Computed values

Formula & Symmetry & System & Method & Result \\
\hline
CrAg$_2$O$_2$ & - & (10-10) thin film, around 10 angstroms thick, outermost silver swapped out for sodium & PBEsol+DMFT & largest screened d-shell local moment in the paramagnetic phase 2.883 μB; maximum instantaneous local moment of a d shell 3.039 μB \\
orthorhombic Al$_6$IrCo$_5$Ta$_4$ & No. 42 & - & PBEsol+DMFT & largest screened d-shell local moment in the paramagnetic phase 0.504 μB; maximum instantaneous local moment of a d shell 1.517 μB; mass enhancement factor 1.425 \\
Ti5VN3 & Cmmm & Cr substituting for V, 1 in 4 & PBEsol+DMFT & largest screened d-shell local moment in the paramagnetic phase 0.855 μB; maximum instantaneous local moment of a d shell 2.230 μB \\
tetrataenite (FeNi) & - & - & PBEsol+DMFT & largest screened d-shell local moment in the paramagnetic phase 2.227 μB; maximum instantaneous local moment of a d shell 2.582 μB \\
ZrTiNb2I12 & C2/m & - & PBEsol+DMFT & largest screened d-shell local moment in the paramagnetic phase 1.828 μB; maximum instantaneous local moment of a d shell 2.311 μB \\
orthorhombic NiMg$_2$S$_3$O & No. 38 & - & PBEsol+DMFT & largest screened d-shell local moment in the paramagnetic phase 0.071 μB; maximum instantaneous local moment of a d shell 1.084 μB; mass enhancement factor 1.112 \\
tetragonal Ga$_4$V$_2$Mg & No. 139 & - & PBEsol+DMFT & largest screened d-shell local moment in the paramagnetic phase 0.561 μB; maximum instantaneous local moment of a d shell 1.981 μB \\
tetragonal Al$_5$Ni & No. 123 & (110) face, 3.9 Å slab & PBEsol+DMFT & largest screened d-shell local moment in the paramagnetic phase 0.015 μB; maximum instantaneous local moment of a d shell 0.921 μB; mass enhancement factor 1.029 \\
Tl2VF6 & Fm-3m & - & PBEsol+DMFT & largest screened d-shell local moment in the paramagnetic phase 0.979 μB; maximum instantaneous local moment of a d shell 1.389 μB \\
trigonal Zn$_2$Ni$_2$Ge & No. 164 & (10-10) face, 13.6 Å slab & PBEsol+DMFT & largest screened d-shell local moment in the paramagnetic phase 0.055 μB; maximum instantaneous local moment of a d shell 0.934 μB; mass enhancement factor 1.178 \\
hexagonal CrHfP & No. 189 & (10-10) face, 22.7 Å slab & PBEsol+DMFT & largest screened d-shell local moment in the paramagnetic phase 2.358 μB; maximum instantaneous local moment of a d shell 2.935 μB \\
orthorhombic CoCrP & No. 62 & Se dopant on a P site, sublattice concentration 1/8 & PBEsol+DMFT & largest screened d-shell local moment in the paramagnetic phase 1.668 μB; maximum instantaneous local moment of a d shell 2.527 μB \\